Calculated properties

rev-vdW-DF2 gives the reaction NH* → H* + N* on Mo(321) precovered with 14.4 NH per nm² (1.11 nm² cell) (remark: this method missed its lab check on clean surfaces' barriers; the layer rearranges into a higher form than its reference, and a lower one may exist; the search may have missed a lower arrangement of the layer) a forward activation barrier from the adsorbed reactant of 0.89 eV, an activation energy of the reverse reaction from the separately adsorbed products of 1.40 eV and a ΔΔE_TS (covered − clean, each vs. gas phase) of 0.84 eV.
optB88-vdW//rev-vdW-DF2 predicts that the reaction Co(CH2CHCH2)(CO)3* → Co(CO)3* + CH2CHCH2* on Co/Si-terminated CoSi(100) precovered with 6.4 Cl per nm² (surface cell area 1.56 nm²) (remark: the same calculation in rev-vdW-DF2 missed its lab check on clean surfaces' barriers; the surface itself rearranges; the layer rearranges into a higher form than its reference, and a lower one may exist; only an estimate, as no saddle converged) has a forward activation barrier from the adsorbed reactant of 1.66 eV, a transition-state energy relative to the gas-phase reactant of 0.97 eV and a ΔΔE_TS (covered − clean, each vs. gas phase) of 1.81 eV.
r2SCAN+rVV10//rev-vdW-DF2 predicts that CH2C(CH2)NH2(ads) → CH2C(CH2)NH(ads) + H(ads) on Al/Cu-terminated η2-CuAl(001) in the b < c < a axis setting (remark: the same calculation in rev-vdW-DF2 missed its lab check) has a forward activation barrier from the adsorbed reactant of 1.14 eV.
optB88-vdW//rev-vdW-DF2 gives splitting of BH2OC(CH3)(CHC(CH3)(O))* on Rh(100) into co-product adsorbates acetylacetonate (acac*) and BH2* (acac: acetylacetonate) (remark: the same calculation in rev-vdW-DF2 missed its lab check; a lower, chelated state may have been missed; further bonds break past the saddle) a forward activation barrier from the adsorbed reactant of 0.84 eV.
rev-vdW-DF2 gives CH3C(CH)OH(a) → CH3C(CH)O(a) + H(a) on RuAl(110)-Al/Ru (remark: this method missed its lab check) a forward activation barrier from the adsorbed reactant of 0.56 eV.
rev-vdW-DF2 predicts that CH3CH2OH(a) → CH3CH2O(a) + H(a) on Ru(0001) precovered with 1.3 hexafluoroacetylacetonato ligands/nm² (1.59 nm² cell, hfac: hexafluoroacetylacetonate) (remark: this method missed its lab check on clean surfaces' barriers; the barrier may be too high, as the path starts above the reactants' lowest state) has a forward activation barrier from the adsorbed reactant of 1.20 eV and an activation energy of the reverse reaction from the separately adsorbed products of 1.66 eV.
r2SCAN+rVV10//rev-vdW-DF2 gives the reaction cod* → cyclo[CCH2CH2CHCHCH2CH2CH]* + H* on Al/Cu-terminated θ-CuAl2(101) (cod: 1,5-cyclooctadiene) (remark: the same calculation in rev-vdW-DF2 missed its lab check) a forward activation barrier from the adsorbed reactant of 0.90 eV and a transition-state energy relative to the gas-phase reactant of 0.20 eV.
r2SCAN+rVV10//rev-vdW-DF2 gives splitting of chemisorbed HCO into adsorbed CH and an oxygen adatom on Si-terminated Mo5Si3(110) (remark: the same calculation in rev-vdW-DF2 missed its lab check) a forward activation barrier from the adsorbed reactant of 0.65 eV.
optB88-vdW//rev-vdW-DF2 predicts that the reaction Al(C2H5)(dmap)* → Al(C2H5)* + dmap* on Al-terminated NiAl(100) (dmap: 1-dimethylamino-2-propoxide) (remark: the same calculation in rev-vdW-DF2 missed its lab check) has a forward activation barrier from the adsorbed reactant of 0.40 eV.
rev-vdW-DF2 predicts that the reaction NiCp2* → Ni(Cp)* + (Cp)* on Ni/Si-terminated NiSi(111) precovered with 2.6 N(CH3)2 per nm² (surface cell area 1.54 nm²) (remark: this method missed its lab check on clean surfaces' barriers; only an estimate, as no saddle converged) has a forward activation barrier from the adsorbed reactant of 1.36 eV.
optB88-vdW//rev-vdW-DF2 gives the reaction TiCpCl3* → Ti(cyclo[CCHCHCHCH])Cl3* + H* on Si-terminated C54-TiSi2(111) precovered with 5.1 I per nm² (surface cell area 1.36 nm²) (remark: the same calculation in rev-vdW-DF2 missed its lab check on clean surfaces' barriers; the barrier may be too high, as the path starts above the reactants' lowest state; the surface itself rearranges; the layer rearranges into a higher form than its reference, and a lower one may exist) a forward activation barrier from the adsorbed reactant of 1.72 eV, a transition-state energy relative to the gas-phase reactant of 0.96 eV and a ΔΔE_TS (covered − clean, each vs. gas phase) of 0.63 eV.
RPBE//rev-vdW-DF2 gives F loss from MoF6* to give MoF5* and F* on the Si-terminated (110) facet of Mo3Si already carrying 14.8 H adatoms per nm² (surface cell area 1.35 nm²) a forward activation barrier from the adsorbed reactant of 0.20 eV.
r2SCAN+rVV10//rev-vdW-DF2 predicts that RhCl3* ⟶ RhCl2* + Cl* on a 15.2 nm⁻² H-precovered, Si-terminated RhSi(011) surface (MnP type, b < a < c) (surface cell area 1.58 nm²) (remark: the same calculation in rev-vdW-DF2 missed its lab check on clean surfaces' barriers; an adsorbed state may be short-lived; the saddle has no imaginary mode on a rigid slab) has a forward activation barrier from the adsorbed reactant of 0.73 eV.
optB88-vdW//rev-vdW-DF2 predicts that the isomerization of adsorbed cyclo[C(CF3)CHC(CF3)OSiO] to adsorbed SiOC(CF3)(CHC(CF3)(O)) on the (111) facet of Ir (remark: the same calculation in rev-vdW-DF2 missed its lab check) has a forward activation barrier from the adsorbed reactant of 0.60 eV.
rev-vdW-DF2 predicts that H loss from Ni(CH2CHCH2)2* to give Ni(CH2CHCH2)(CH2CCH2)* and H* on the Si-terminated (111) facet of NiSi2 already carrying 15.6 Ni adatoms per nm² (surface cell area 1.15 nm²) (remark: this method missed its lab check on clean surfaces' barriers; an adsorbed state may be short-lived) has a forward activation barrier from the adsorbed reactant of 0.87 eV.
r2SCAN+rVV10//rev-vdW-DF2 predicts that dissociation of adsorbed AlI2 into AlI* and I* on Al-terminated ZrAl3(110) (D0₂₃ structure) (remark: the same calculation in rev-vdW-DF2 missed its lab check) has a forward activation barrier from the adsorbed reactant of 0.18 eV.
RPBE//rev-vdW-DF2 gives Al(CH3)2Cl* → Al(CH3)Cl* + CH3* on the (110) face of IrAl, Al/Ir-terminated, with 7.8 CH3 nm⁻² preadsorbed (surface cell area 1.02 nm²) (remark: the barrier may be too high, as the path starts above the reactants' lowest state; a structure isn't fully relaxed; the reactant is unbound in this method, so this means little) a forward activation barrier from the adsorbed reactant of 3.24 eV.
optB88-vdW//rev-vdW-DF2 gives the reaction Hf(NH2)(HF)F2* → Hf(NH2)F2* + HF* on Hf/N-terminated HfN(100) (remark: the same calculation in rev-vdW-DF2 missed its lab check; freeing the products takes more than this barrier; a reactant or product has no intact minimum) a forward activation barrier from the adsorbed reactant of 0.01 eV.
r2SCAN+rVV10//rev-vdW-DF2 predicts that the reaction NiCpN* → Ni(Cp)* + N* on Al-terminated Ni2Al3(10-11) (remark: the same calculation in rev-vdW-DF2 missed its lab check) has a forward activation barrier from the adsorbed reactant of 0.47 eV.
rev-vdW-DF2 predicts that the surface reaction (CH3)3CN_ad → CH3C(CH2)(CH3)N_ad + H_ad on Si-terminated MoSi2(112) (tetragonal phase) in the presence of 7.3 coadsorbed N per nm² (surface cell area 1.24 nm²) (remark: this method missed its lab check on clean surfaces' barriers; the surface itself rearranges; an adsorbed state may be short-lived; the layer has a lower arrangement that the search missed; may include a further rebuilding of the surface) has a forward activation barrier from the adsorbed reactant of 1.76 eV.
RPBE//rev-vdW-DF2 predicts that SiH3CH3* dissociating into SiH2CH3* and H* on Ru/Si-terminated RuSi (CsCl type) (110) precovered with 2.1 trimethylenemethane per square nanometre (0.97 nm² cell, tmm: trimethylenemethane) (remark: it may split as it lands) has a forward activation barrier from the adsorbed reactant of 0.61 eV.